Computed values

When a neutral missing germanium atom (VGe) (site 6 of 8) in monoclinic SnGe8Si3 in Cm, No. 8 (supercell size: 24 atoms, reference: pure elements) is calculated with HSE06 (remark: doubtful: it includes the strain energy of another functional's geometry), the ΔEf is 2.74 eV.